DFT results

1. hexagonal lanthanum sesquioxide (P3̄m1), Sn substitutional on La, net spin 0 μB at charge -1 and 1 μB at charge -2, in a metastable form at charge -1: DFT-HSE06 (remark: one charge is never the lowest (negative U)) mass-weighted displacement ΔQ between charge states -1 and -2 9.47 amu^½ Å, maximum ionic displacement between the -1 and -2 charge states 0.61 Å
2. BN (F-43m), Si on B's site next to a vacancy of B, charge +1, Cs symmetry, atom: the defect's Si, with 4 N as neighbours: PBEsol at r2SCAN's lattice (remark: the ground state's spin is unsure) Einstein frequency along the stiffest axis (all other atoms fixed) 696 cm-1
3. regular-density glassy SiO₂ (structure created by bond switching), one NO molecule, at one cell's lowest site, centred 3.2 Å from the nearest atom of the undisturbed glass, closest contact O to O 3.16 Å, at rest: r2SCAN+rVV10 (remark: the glass is a bond-switching model; the search can miss sites where the gas takes an electron or reacts) net Bader charge on the molecule -0.01 e, proportion of the isolated molecule's spin that remains localised on it 0.99, molecular bond length d 1.165 Å, Δr_max of the host atoms 0.04 Å, E_strain (glass) 0.00 eV
4. anatase titanium(IV) oxide (I4₁/amd), Mn substitutional on Ti, charge 0, spin 3/2, about D2d symmetry, nucleus: Mn with 6 O at 1.89 to 1.90 Å, part of the defect and with the most spin: DD-PBE0 on HSE06 geometries Voronoi atomic spin population ρ 2.835 electrons
5. amorphous In-Zn oxide (In:Zn = 1:5), O atom (bonded to 1 In and 2 Zn; to 1 In and 3 Zn without the defect; 2.71 Å from the defect) at an O vacancy holding two H (charge 0; as two H on metals; the missing O was bonded to 4 Zn; nearest metals Zn at 1.7 Å, Zn at 2.0 Å, Zn at 2.1 Å, Zn at 2.6 Å and In at 3.1 Å): HSE06 on r2SCAN geometries (remark: such values missed their lab check; a learned potential made the glass) ¹⁷O quadrupolar coupling constant C_Q 4.44 MHz
6. rutile tin(IV) oxide (P4₂/mnm), Au substitutional on Sn, net spin 1 μB at charge 0 and 2 μB at charge -1: DFT-r2SCAN (remark: the spin is unsure; one charge would lose its carrier to a band) mass-weighted displacement ΔQ between charge states 0 and -1 1.68 amu^½ Å, maximum ionic displacement between the 0 and -1 charge states 0.13 Å
7. bulk CaO (Fm-3m), etch reaction CaO(s) + 2 Hhfac(g) → Ca(hfac)2(g) + H2O(g): RPBE//r2SCAN+rVV10 (remark: only r2SCAN+rVV10 has a lab check's verdict) overall energy of reaction per atom etched -0.91 eV
8. CoSi₂(001)/Pca2_1-Hf₀.₅Zr₀.₅O₂(001)/CoSi₂(001) junction in short circuit with Si termination of both electrodes, 8 cation planes thick, ordered alloy, fluorite-type CoSi2 strained to fit the film, abrupt single-domain model, polarization counted from cubic fluorite, with 1/2 O removed and 1/2 N added for each outermost cation at its top interface, polarized toward the top interface: PBEsol with a finer k-mesh on r2SCAN+rVV10 geometries (remark: the same calculation in HSE06 missed its lab check; the electrode is strained by up to 5.1%) electron Schottky barrier height with polarization pointing away from the interface 1.34 eV, electron barrier height for polarization directed toward the interface 1.79 eV, Φp (P pointing away from the interface) 2.68 eV, hole Schottky barrier height with polarization pointing toward the interface 2.23 eV